First-principles data

clean Mo(110) compared with amorphous SiO$_2$ with an OH density of 4.1 nm⁻², initial uptake of tricarbonyl(cycloheptatriene)molybdenum after the inhibitor bis(dimethylamino)dimethylsilane (100 Pa; a layer with a one-molecule gap in each cell wherever it stays), p$_{precursor}$ = 10 Pa / transition-state theory on rev-vdW-DF2//r2SCAN+rVV10 (no better than guessing on published processes) (remark: this method missed its lab check on sticking probabilities; first steps on ideal surfaces, not a film's selectivity; one patch of a glass that a learned potential made; the limits are for a further step that takes 1 s or no time; the slab has a lower form; this approach missed its lab check on selectivity; uptake on Mo(110) may be too high; uptake on SiO2 is rough) / lower bound on log10 of the ratio of uptake rates, Mo(110) to SiO$_2$, at 150 °C: 15.7 / lower bound on log10 of the ratio of uptake rates, Mo(110) to SiO$_2$, at 250 °C: 13.7 / maximum log10 ratio of uptake rates, Mo(110) over SiO$_2$, at 150 °C (upper bound): 19.5 / maximum log10 ratio of uptake rates, Mo(110) over SiO$_2$, at 250 °C (upper bound): 17.7